| crystal | symmetry | system | method | remark | result | observed |
|---|---|---|---|---|---|---|
| Chevrel-phase Mo$_{3}$S$_{4}$ | - | - | DFT-r2SCAN | - | density 5.11 g/cm³; signed distance to the hull of all other phases (positive above) 51 meV atom⁻¹; atomization energy per atom 4.89 eV/atom; N(E$_{F}$) 0.58 per eV per atom | density 5.2 g/cm³ (X-ray density from lattice parameters) |
| C$_{4}$Hg$_{2}$Sc$_{2}$Ta$_{3}$ | P-3m1 | (0001) surface plane | PET-MAD, on structures that it relaxed and DFT didn't | on (0001), next to Hg | MLIP energy of adjacent coadsorbed H$_{2}$O fragments (MLIP-relaxed structures) 0.57 eV | - |
| RaWS4 | I41/acd | - | DFT-HSE06 | - | calculated direct band gap 2.88 eV | - |
| As$_{2}$Ba$_{3}$Cl$_{4}$Ni | P2$_{1}$/m | - | r2SCAN+rVV10 | - | enthalpy of formation -2.0 eV/atom | - |
| Ag$_{4}$Hg$_{3}$Se$_{9}$Sn$_{2}$ | P1 | - | r2SCAN+rVV10 | - | volume per atom 27 Å³/atom | - |
| GeS$_{2}$ | I2$_{1}$2$_{1}$2$_{1}$ | (011) surface plane | r2SCAN+rVV10 | may be polar | surface formation energy 0.3 J/m^2 | - |
| AuPtZr | I4mm | (110) surface plane | learned potential, on a structure that it relaxed and DFT didn't | - | E$_{ads}$ of CO (MLIP energy and geometry, no DFT relaxation) -0.89 eV | - |
| BiO$_{3}$Y | P4/nmm | - | DFT-r2SCAN | - | enthalpy of formation -2.5 eV/atom | - |
| W2MoSe6 | P63/mcm | - | r2SCAN+rVV10 | - | modulus of rigidity (G) 28 GPa; E 70 GPa | - |
| AgHgVO4 | Pnma | - | DFT-r2SCAN | - | net magnetic moment μ 0.0 μB per atom | - |
| CuAl2-type FeGe$_{2}$ | - | - | DFT-r2SCAN | - | modulus of rigidity (G) 88 GPa; E 212 GPa | - |
| AgF$_{2}$Na | R-3m | - | r2SCAN+rVV10 | - | volume per atom 13 Å³/atom | - |